At the HSE06 level, interstitial Fe in monoclinic HfO2 in P21/c (charge +3, spin 3/2, about Ci symmetry, nucleus: Hf with 7 O at 2.02 to 2.24 Å and 1 Fe at 2.59 Å, 2.59 Å from the atom with the most spin, mean of 2 alike) (remark: hardly checked against measurements for such a metal; the isotropic part lacks core polarization) shows a smallest-magnitude principal value of the ¹⁷⁷Hf hyperfine tensor of -1.87 MHz, a ¹⁷⁷Hf A-tensor eigenvalue of intermediate magnitude of -2.12 MHz and a principal component of A(¹⁷⁷Hf) with the largest absolute value of -2.55 MHz.